Calculated properties

Calculations on P<sub>Al</sub> in aluminium nitride (charge state 0, defect concentration 1×10²⁰ cm⁻³, orientational average) with HSE06 (partly with r2SCAN force constants) + T-matrix and Boltzmann transport (remark: the same calculation in r2SCAN missed its lab check) yield a relative reduction in κ<sub>ph</sub> (300 K) of 59 % and a 300 K thermal resistivity rise due to defects of 4.3 m K/kW.

With HSE06 (partly with r2SCAN force constants) + T-matrix and Boltzmann transport, we obtain for Pt<sub>Sn</sub> in rutile tin(IV) oxide (charge state 0, defect concentration 1×10²⁰ cm⁻³, orientational average) (remark: the same calculation in r2SCAN missed its lab check) a relative reduction in κ<sub>ph</sub> (300 K) of 11 % and a 300 K thermal resistivity rise due to defects of 2.5 m K/kW.

Calculations on Cl<sub>C</sub> in 4H-carborundum (4H phase, 1×10²⁰ cm⁻³ defects on C h sites, charge state +3, without free-carrier scattering, orientationally averaged) with PBEsol (partly with r2SCAN force constants) + T-matrix and Boltzmann transport (remark: the same calculation in r2SCAN missed its lab check on dopants that give free carriers; the defect's scattering is probably a little low; from a small supercell, whose images affect the defect strongly) yield a relative reduction in κ<sub>ph</sub> (300 K) of 50 % and a 300 K thermal resistivity rise due to defects of 2.3 m K/kW.

With r2SCAN + T-matrix and Boltzmann transport, we obtain for Sc<sub>Hf</sub> in m-hafnium(IV) oxide (-1 charge state, 1 × 10²⁰ defects per cm³, excluding scattering by free carriers, isotropic average) (remark: this method missed its lab check on dopants that give free carriers; the defect's scattering is probably a little low; the host's anharmonic force constants fit less well than usual) a relative reduction in κ<sub>ph</sub> (300 K) of 6.5 % and a 300 K thermal resistivity rise due to defects of 5.4 m K/kW.

Calculations on Be<sub>Si</sub> in beta-trisilicon tetranitride (P6<sub>3</sub>/m, hexagonal) (-2 charge state, 1 × 10²⁰ defects per cm³, excluding scattering by free carriers, isotropic average) with r2SCAN + T-matrix and Boltzmann transport (remark: this method missed its lab check on dopants that give free carriers; the defect's scattering is probably a little low; the change in the bonds probably reaches beyond the atoms calculated; this method makes the pure crystal's conductivity far too high; a defect's relative effect may be much too large) yield a relative reduction in κ<sub>ph</sub> (300 K) of 22 %.

Calculations on C<sub>N</sub> in boron nitride (F-43m, cubic) (charge state -1, free-carrier scattering neglected, defect concentration 1 × 10²⁰ cm⁻³) with r2SCAN + T-matrix and Boltzmann transport (remark: this method missed its lab check on dopants that give free carriers; the defect's scattering is probably a little low) yield a relative reduction in κ<sub>ph</sub> (300 K) of 2.0 % and a 300 K thermal resistivity rise due to defects of 0.024 m K/kW.

With PBEsol (partly with r2SCAN force constants) + T-matrix and Boltzmann transport, we obtain for Pt<sub>Mg</sub> in magnesium monoxide (defect conc. 1E20/cm³, zero charge, 2 unpaired e⁻) (remark: the same calculation in r2SCAN missed its lab check; leaves out scattering by the defect's spin or reorientation) a relative reduction in κ<sub>ph</sub> (300 K) of 31 % and a 300 K thermal resistivity rise due to defects of 8.1 m K/kW.

With PBEsol (partly with r2SCAN force constants) + T-matrix and Boltzmann transport, we obtain for Ba on Ga's site in zinc-blende GaAs (F-43m) (charge -1, Ba relaxed off the site, no free-carrier scattering, 1e20 defects/cm³) (remark: the same calculation in r2SCAN missed its lab check on dopants that give free carriers; the defect's scattering is probably a little low; from a small supercell, whose images affect the defect strongly; rough, as an atom is too loosely held to be harmonic) a relative reduction in κ<sub>ph</sub> (300 K) of 68 % and a 300 K thermal resistivity rise due to defects of 59 m K/kW.

With r2SCAN + T-matrix and Boltzmann transport, we obtain for Si<sub>i</sub> in indium monoarsenide (charge state +2, free-carrier scattering neglected, defect concentration 1 × 10²⁰ cm⁻³) (remark: this method missed its lab check on dopants that give free carriers; the defect's scattering is probably a little low; the host's gap nearly or wholly closes in this functional) a relative reduction in κ<sub>ph</sub> (300 K) of 36 % and a 300 K thermal resistivity rise due to defects of 23 m K/kW.

With HSE06 (partly with r2SCAN force constants) + T-matrix and Boltzmann transport, we obtain for B<sub>Be</sub> in bromellite (beryllium monoxide) (+1 charge state, 1 × 10²⁰ defects per cm³, excluding scattering by free carriers, isotropic average) (remark: the same calculation in r2SCAN missed its lab check on dopants that give free carriers; the defect's scattering is probably a little low) a relative reduction in κ<sub>ph</sub> (300 K) of 28 % and a 300 K thermal resistivity rise due to defects of 1.0 m K/kW.

Calculations on P on O's site in bixbyite In2O3 (Ia-3) (charge +1, P relaxed off the site, no free-carrier scattering, 1e20 defects/cm³) with r2SCAN + T-matrix and Boltzmann transport (remark: this method missed its lab check on dopants that give free carriers; the defect's scattering is probably a little low) yield a relative reduction in κ<sub>ph</sub> (300 K) of 24 % and a 300 K thermal resistivity rise due to defects of 24 m K/kW.

Calculations on I on Si's site in diamond cubic Si (Fd-3m) (charge +1, no free-carrier scattering, 1e20 defects/cm³) with HSE06 (partly with r2SCAN force constants) + T-matrix and Boltzmann transport (remark: the same calculation in r2SCAN missed its lab check on dopants that give free carriers; rough, as its electronic state depends on the k-points) yield a relative reduction in κ<sub>ph</sub> (300 K) of 67 % and a 300 K thermal resistivity rise due to defects of 12 m K/kW.

With HSE06 (partly with r2SCAN force constants) + T-matrix and Boltzmann transport, we obtain for In<sub>Ga</sub> in beta-gallium sesquioxide (C2/m, monoclinic) (octahedral Ga site, neutral charge state, defect concentration 1 × 10²⁰ cm⁻³, directionally averaged) (remark: the same calculation in r2SCAN missed its lab check; probably a little high, from the phonon mesh) a relative reduction in κ<sub>ph</sub> (300 K) of 7.5 % and a 300 K thermal resistivity rise due to defects of 5.0 m K/kW.

With r2SCAN + T-matrix and Boltzmann transport, we obtain for Co<sub>Al</sub> in zinc-blende aluminum monophosphide (F-43m, cubic) (defect density 1e20 cm-3, -1 charge state, 3 unpaired spins, electron-phonon scattering not included) (remark: this method missed its lab check on dopants that give free carriers; the defect's scattering is probably a little low; leaves out scattering by the defect's spin or reorientation) a relative reduction in κ<sub>ph</sub> (300 K) of 37 % and a 300 K thermal resistivity rise due to defects of 5.6 m K/kW.

With r2SCAN + T-matrix and Boltzmann transport, we obtain for Hf on Zn's site in wurtzite ZnO (P63mc) (charge +2, no free-carrier scattering, 1e20 defects/cm³, averaged over directions) (remark: this method missed its lab check on dopants that give free carriers; the defect's scattering is probably a little low; the change in the bonds probably reaches beyond the atoms calculated) a relative reduction in κ<sub>ph</sub> (300 K) of 48 % and a 300 K thermal resistivity rise due to defects of 19 m K/kW.

Calculations on La<sub>Ga</sub> in IGZO (R3m, rhombohedral) (ordered model, q = 0, defect density 1e20 cm⁻³, orientational average) with HSE06 (partly with r2SCAN force constants) + T-matrix and Boltzmann transport (remark: the same calculation in r2SCAN missed its lab check; the real, disordered material conducts heat much less well; probably a little high, from the phonon mesh) yield a relative reduction in κ<sub>ph</sub> (300 K) of 25 % and a 300 K thermal resistivity rise due to defects of 13 m K/kW.